Calculated properties

[ωB97X-D3(BJ)] gaseous ScCl3(NMe3)⁺, doublet, in loosely held pieces, cation of: trichloro(trimethylamine)scandium: minimum Sc-Cl distance = 2.263 Å, Sc–N distance = 3.942 Å
[ωB97M-V/C-PCM//B3LYP-D4] aqueous cleavage of the Si-O bond of Si(OH)3-OH by acetic acid, 3 additional explicit water molecules, 1 M etchant, associative mechanism (remark: this method missed its lab check; no saddle was found, so a constrained structure stands in for it): free energy of the Si–O bond-forming transition state TS1 relative to the isolated reactants at 25 °C = 76.5 kJ mol⁻¹
[binary-encounter-Bethe (BEB) theory on G0W0 levels//ωB97X-D3(BJ)] gaseous Nb(NtBu)F3, name: (tert-butylimido)trifluoroniobium (remark: not checked against measurements): Maxwellian EII rate coefficient at kT_e = 2 eV = 2.5e-16 m³/s, Maxwellian EII rate coefficient at kT_e = 3 eV = 2.5e-15 m³/s, Maxwellian EII rate coefficient at kT_e = 5 eV = 2e-14 m³/s, Maxwellian EII rate coefficient at kT_e = 10 eV = 1.2e-13 m³/s
[ωB97M-V/SMD//B3LYP-D4] aqueous reaction of HF with Ti(OH)3-NHTi(OH)3 (a model cluster for the oxidised surface of titanium nitride) that breaks the Ti–N bond, plus 3 explicit H2O, etchant conc. 1 M, route beginning with attachment of the incoming group to the metal (remark: this method missed its lab check; no saddle was found, so a constrained structure stands in for it; includes the metal's uptake of water; the metal may hold too few waters; forms with a further bridge, which can be much lower, were left out): Gibbs free energy change ΔG on going from the separated reactants to the second TS (Ti–N scission) at 25 °C = -45.5 kJ mol⁻¹
[rev-vdW-DF2] aminated monoclinic HfO2(001) with 3.8 bridging NH2 and 3.8 bridging OH per square nanometre, band of the antisymmetric Hf-O stretch of OH bonded to two Hf (4 modes per cell), A_cell = 1.1 nm² (remark: not checked against measurements; less sure, as it couples to atoms that were held): infrared intensity I_⊥ (per cell, field perpendicular to the surface plane) = 2.9 km/mol
[r2SCAN on HSE06 geometries] monoclinic zirconia (space group P2_1/c, monoclinic), Zr-site Al paired with a vacancy on the O sublattice, charge 0, spin 1/2, on the O site with 3 Zr at a mean 2.09 Å, about C1 symmetry, nucleus: Zr with 7 O at 2.07 to 2.29 Å, 3.4 Å from the atom with the most spin (remark: hardly checked against measurements for such a metal; the orbital term is left out, and may be large; the isotropic part lacks core polarization; in a test radical the isotropic part was over 25% off the all-electron value): Zr-91 spin-dipolar hyperfine constant A_dip (A∥ = A_iso + 2A_dip) = 0.46 MHz
[r2SCAN+rVV10] short-circuited Pt(111)/Hf0.5Zr0.5O2(111)/Pt(111) capacitor with the film in the ferroelectric Pca2_1 phase, 6 cation planes thick, ordered alloy, fcc Pt strained to fit the film, abrupt single-domain model, polarization counted from cubic fluorite, polarized from bottom to top, with one O vacancy just under cation plane 6 from the bottom (by its place in the cubic fluorite), on a site that is fourfold in the bulk, one per 45 Å², neutral cell, planes counted from the interface that the polarization points away from (remark: not checked against measurements; an electrode reconstructed): mean cation Bader charge q_Bader in cation plane 1 = 2.62 e, mean cation Bader charge q_Bader in cation plane 2 = 2.67 e, mean cation Bader charge q_Bader in cation plane 3 = 2.67 e, mean cation Bader charge q_Bader in cation plane 4 = 2.67 e, mean cation Bader charge q_Bader in cation plane 5 = 2.66 e, mean cation Bader charge q_Bader in cation plane 6 = 2.49 e
[HSE06 on r2SCAN+rVV10 geometries] wurtzite Al0.67Sc0.33N co-doped with Si on 4.17% of cation sites and C on 4.17% of anion sites, fully relaxed, one Al30Sc16Si2C2N46 SQS, uniform switching through the layered hexagonal (P6_3/mmc) structure: calculated band gap E_g (at the transition state) = 2.22 eV
[rev-vdW-DF2] cyclo[CH(SiH3)CHCHCHCH] in the adsorbed state on the (210) facet of HfSi terminated by silicon (Miller indices for b < c < a): longest carbon-carbon bond length in the adsorbate = 1.49 Å
[r2SCAN+rVV10] α-cristobalite SiO2(101) at a hydroxyl coverage of 4.9 nm⁻² (one OH per silanol Si), reaction O-H* + O-Zr(NMe2)3* → (O)2Zr(NMe2)2* + HNMe2 (later ligand exchange; following O-H* + Zr(NMe2)4 → O-Zr(NMe2)3* + HNMe2; the grafted Zr is bonded to one O and one OH of the surface), lateral cell size 1.63 nm² (remark: the starting surface has a lower form): ΔZPE‡ = -0.06 eV, ZPE correction to the reaction energy, to the separated products = 0.02 eV
[r2SCAN+rVV10] rearranged bare-surface C54-TiSi2(001) with 3.8 O atoms per nm² adsorbed, reaction 1/2 O2(g) → O(surface), A = 1.57 nm² per surface cell (remark: not checked against measurements; a rebuilt layer, which a real surface needn't reach): cumulative average reaction energy up to this coverage, starting from zero = -4.25 eV, mean energy of reaction for raising the coverage from 0.6 per nm² to this value = -4.18 eV
[r2SCAN on r2SCAN+rVV10 geometries] organosilicate glass (SiCOH) with CH2 as a quarter of its bridges (modelled as Si32C16O48H32), reaction Si-C + H2S → Si-SH + H-C of one molecule with one Si-C bond, at one 1.9 Å bond picked for a low product, with the attacked Si bonded to 1 O and 3 C, and the leaving C to 2 H and 2 Si at angles of 108°, 109° and 117° to the bond (remark: the same calculation in r2SCAN+rVV10 missed its lab check on reaction energies; the glass is a bond-switching model): energy of reaction from the separated gas molecule and glass, negative when energetically favored = -0.35 eV